| compound | symmetry | method | theoretical band gap by G0W0, before the exciton [eV] |
|---|---|---|---|
| C42H22O2N6S8 | P-1 | G₀W₀@r²SCAN, before the exciton | 1.90 |
| ThNI (thorium nitride iodide) | #129 | G₀W₀@r²SCAN, before the exciton | 4.19 |
| cristobalite-like boron phosphate | - | G₀W₀@r²SCAN, before the exciton | 11.40 |
| Si(BF4)2F2 | #119 | G₀W₀@r²SCAN, before the exciton | 14.60 |
| BaGe2As2 | P42mc | G₀W₀@r²SCAN, before the exciton | 0.83 |
| KVO3 (potassium metavanadate) | #57 | G₀W₀@r²SCAN, before the exciton | 5.55 |
| C20H18O2N4 | #2 | G₀W₀@r²SCAN, before the exciton | 2.12 |
| Ba3Si(BF4)4F6 | #1 | G₀W₀@r²SCAN, before the exciton | 13.02 |